B2GP-PLYP-D3(BJ)//ωB97X-D3(BJ) gives the WHF2⁺ + F + 2e⁻ channel in electron ionization of gaseous WHF3 (remark: not checked against measurements) a thermodynamic threshold energy at 0 K of 13.73 eV.

PBE0-D3(BJ)//ωB97X-D3(BJ) gives e + SnCl4(THF) → SnCl3(THF)⁻ + Cl (gas-phase dissociative attachment, anion as a weakly bound complex of fragments) (thf: tetrahydrofuran) (remark: not checked against measurements) a thermodynamic threshold energy at 0 K of -0.36 eV.

ωB97M-V//ωB97X-D3(BJ) predicts that the gas-phase electron-impact dissociative ionization SnH3(SiH3) + e⁻ → H⁺ + SnH2(SiH3) + 2e⁻ (remark: not checked against measurements) has a thermodynamic threshold energy at 0 K of 16.59 eV.

ωB97M-V//ωB97X-D3(BJ) gives the gas-phase dissociative ionization e⁻ + GaMe(NH2) → Ga(NH2) + CH3⁺ + 2 e⁻ (remark: not checked against measurements) a thermodynamic threshold energy at 0 K of 10.80 eV.

r2SCAN-D4//ωB97X-D3(BJ) gives the gas-phase dissociative ionization e⁻ + IrO2 → IrO + O⁺ + 2 e⁻ (remark: not checked against measurements; includes a large, rough spin-orbit shift; a ground state's spin is unsure) a thermodynamic threshold energy at 0 K of 19.46 eV.

B2GP-PLYP-D3(BJ)//ωB97X-D3(BJ) gives the fragmentation of an isolated W(NH2)3 molecule into W(NH2)2⁻ and NH2 upon electron attachment (remark: not checked against measurements) a thermodynamic threshold energy at 0 K of 3.46 eV.

CCSD(T)//ωB97X-D3(BJ) predicts that the gas-phase dissociative electron attachment e⁻ + RuCl(CO) → RuCl⁻ + CO (remark: not checked against measurements; a ground state's spin is unsure) has a thermodynamic threshold energy at 0 K of 0.35 eV.

ωB97M-V//ωB97X-D3(BJ) predicts that the gas-phase ion-pair formation e⁻ + RuEt(CO) → Ru(CO)⁻ + C2H5⁺ + e⁻ (remark: not checked against measurements) has a thermodynamic threshold energy at 0 K of 9.49 eV.